Q: What does r2SCAN with HSE06 band edges give for the point defect Bi_Si in Si-I (at the chemical-potential limit giving the lowest formation energy, Δμ(Bi) = 0 eV, Δμ(Si) = 0 eV (elemental references)) (remark: not checked against measurements)?
A: The formation energy in the +1 charge state with the Fermi level at the valence band maximum is 0.85 eV and the defect formation energy E^f for a mid-gap Fermi level is 1.42 eV.

Task: estimate the PBEsol + a Boltzmann size-effect model result for AuGaLi₂ in F-43m (Fuchs–Sondheimer p = 0, no grain-boundary scattering, averaged over orientations) (remark: not checked against measurements; its bulk resistivity comes from a calculation that missed its lab check).
Answer: line resistivity at 295 K (5 nm CD, aspect ratio 1) 25.2 uOhm cm, line resistivity at 295 K (10 nm CD, aspect ratio 1) 16.5 uOhm cm, line resistivity at 295 K (20 nm CD, aspect ratio 1) 12.2 uOhm cm and line resistivity at 295 K (50 nm CD, aspect ratio 1) 9.67 uOhm cm

Q: What does HSE06 on r2SCAN+rVV10 geometries give for polar orthorhombic ZrO₂ containing Ge on 3.12% of cation sites and uncompensated V_O on 1.56% of O sites (zero external stress, one special quasi-random Zr₃₁GeO₆₃ cell, domain-wall-free switching with interchange of the spacer and polar layers) (remark: the band's highest image may be no saddle)?
A: The calculated E_g (at the transition state) is 3.65 eV.

Q: What does B2GP-PLYP-D3(BJ)//ωB97X-D3(BJ) give for the gas-phase dissociation GeCl2(OiPr) → GeCl(OiPr) + Cl (remark: not checked against measurements)?
A: The ΔE_diss(0 K) is 1.82 eV.

Task: estimate the scalar-relativistic ωB97M-V result for the Li–Ti pair (neutral atoms, isolated) (lowest-energy state found, with respect to the isolated atoms) (remark: not checked against measurements).
Answer: V(r = 1.3 Å) 5.621 eV, V(r = 1.4 Å) 3.978 eV, V(r = 1.5 Å) 2.888 eV, V(r = 1.6 Å) 2.105 eV, V(r = 1.8 Å) 0.990 eV and V(r = 2 Å) 0.250 eV

Q: What does transition-state theory on rev-vdW-DF2//r2SCAN+rVV10 give for the reaction C4H12NSi* + H2O → C4H13NOSi + H* at a full inhibitor layer of bis(dimethylamino)dimethylsilane (bound by SiMe2(NMe2)2 + H* → SiC4H12N* + C2H7N; 1.8 per nm²) on amorphous Al2O3 with 7.2 OH per nm² (1.11 nm² cell, gas at 10 Pa) (remark: r2SCAN+rVV10 missed its lab check on layers' densities and losses; a higher saddle may lie on the way; one patch of a glass that a learned potential made; the slab has a lower form; with estimated vibrations)?
A: The log10(k/s⁻¹) from the adsorbed state at 250 °C is -3.7.

Task: estimate the HSE06//r2SCAN+rVV10 result for the rearranged bare (010) surface of β-Ga₂O₃ after chlorine replaces 0.7 oxygen atoms per square nanometer in a ratio of 2 Cl to one O (simulation cell with a 1.37 nm² cross-section parallel to the surface) (remark: a rebuilt layer, which a real surface needn't reach).
Answer: ΔE_vac vs. the unmodified surface (referenced to the potential deep in the slab) -0.79 eV

Q: What does r2SCAN+rVV10 give for BF₃ on clean Ru(0001) (molecular adsorbate, areal density 0.99 nm⁻²)?
A: The Bader net charge on the adsorbed molecule or its fragments is -0.44 e and the work function change upon adsorption is 0.06 eV.

Q: What does r2SCAN+rVV10 give for a free-standing (101) slab of tetragonal (P42/nmc) ZrO₂ with 5 cation layers (orientation referred to a 3.6 Å × 3.6 Å × 5.2 Å cell, in-plane strain ε_xx = ε_yy = -3%, uncovered faces) (remark: not checked against measurements)?
A: The mean effective coordination number CN_eff for cation plane 1 from the top surface and its counterpart from the bottom surface is 6.5, the mean effective coordination number CN_eff for cation plane 2 from the top surface and its counterpart from the bottom surface is 7.2 and the mean effective coordination number CN_eff for cation plane 3 from the top surface and its counterpart from the bottom surface is 7.0.

Q: What does r2SCAN+rVV10//rev-vdW-DF2 give for the elementary step CH₂* → CH* + H* on β-Mo₂N(001) (Mo/N termination) (remark: not checked against measurements)?
A: The ΔE_r (each adsorbed species calculated separately) is -0.54 eV.

Q: What does LAK on r2SCAN geometries give for a Zn atom (bonded to 4 O and 1 H; to 5 O without the defect; 1.87 Å from the defect) at an O vacancy holding one H (charge -1; as H on metal; the missing O was bonded to 3 In and 1 Zn; nearest metals In at 1.7 Å, In at 2.0 Å, In at 2.3 Å, In at 3.5 Å and In at 3.9 Å) in amorphous In-Ga-Zn oxide (In:Ga:Zn = 10:1:1) (remark: such values missed their lab check; a learned potential made the glass; it may ionize in a larger cell; metals trap two of the electrons, and in HSE06 such forms are almost never as stable as charge +1)?
A: The ⁶⁷Zn quadrupole coupling C_Q (eQV_zz/h) is 12.5 MHz.

Task: estimate the r2SCAN meta-GGA result for the 28 In atoms in amorphous In-Ga-Zn oxide (In:Ga:Zn = 2:2:1) (defect-free, quenched sample 3) (remark: not checked against measurements; a learned potential made the glass).
Answer: width (standard deviation) of the distribution of initial-state 1s shifts over indium atoms 0.28 eV, minimum minus mean In 1s binding energy in the initial-state approximation -0.56 eV and maximum ΔE_B(In 1s) (initial-state, relative to the atoms' mean) 0.54 eV